Compound & Case & Theory & Remark & C_Q(⁶⁷Zn) [MHz] \\
\hline
non-crystalline InGaZnO₄ formed by cooling at 3 kelvin per picosecond & Zn atom (bonded to 4 O; 3.76 Å from the defect) at an O vacancy holding two H (charge +2; as one H on metal and a hydroxyl; the missing O was bonded to 1 In, 1 Ga and 2 Zn; nearest metals Ga at 1.9 Å, Zn at 2.1 Å, Zn at 2.5 Å, In at 2.6 Å and Ga at 3.5 Å) & HSE06 on r²SCAN geometries & such values missed their lab check; a learned potential made the glass; includes a lasting rearrangement of the glass & 28.3 \\